At the DFT (r2SCAN) level, tetragonal RhPrGe$_3$(001) surface (I4mm) (Pr termination above Ge) shows a work function Φ of 2.84 eV.

At the DFT (r2SCAN) level, the (110) surface of Ti3TaN (Pm-3m) (ending in 2 Ti over TiTaN) shows a work function Φ of 3.31 eV.

At the DFT (r2SCAN) level, monoclinic Ni$_5$Co(20-1) surface (C2/m) (3 Ni termination above CoNi$_2$) shows a work function Φ of 4.87 eV.

According to DFT (r2SCAN), the (100) surface of Ni2VAl (Fm-3m) (ending in 2 Ni over VAl) has a work function Φ of 4.85 eV.

At the r²SCAN+rVV10 level, monoclinic ordered La$_3$PTe$_{1.5}$S$_{0.5}$(001) surface (C2/m) (a half layer of S termination above La) shows a work function Φ of 3.29 eV.

At the r²SCAN+rVV10 level, orthorhombic BiSn$_3$As$_4$(201) surface (Cmmm) (BiSn3As4 termination above BiSn3As4) shows a work function Φ of 4.55 eV.

At the DFT (r2SCAN) level, tetragonal Ni$_6$YSi$_6$(001) surface (P-4b2) (2 Si termination above 2 Ni) shows a work function Φ of 5.02 eV.

According to DFT (r2SCAN), the (110) surface of SrMg11Ag (C2/m) (ending in SrMg4 over Mg) has a work function Φ of 3.36 eV.

According to r²SCAN+rVV10, tetragonal SnCaP(100) surface (P4/nmm) (SnCaP termination above SnCaP) has a work function Φ of 3.81 eV.

At the DFT (r2SCAN) level, tetragonal SnAlZn$_2$Rh$_4$(101) surface (P4/mmm) (a half layer of Zn termination above 2 Rh) shows a work function Φ of 4.42 eV.

According to r²SCAN+rVV10, monoclinic AlYSe$_3$(20-1) surface (Pm) (AlSe (out of AlSe$_2$) termination above Se) has a work function Φ of 5.06 eV.

According to DFT (r2SCAN), the (100) surface of Mn3Au11 (C2/m) (ending in 2 Au over 2 Au and MnAu) has a work function Φ of 4.75 eV.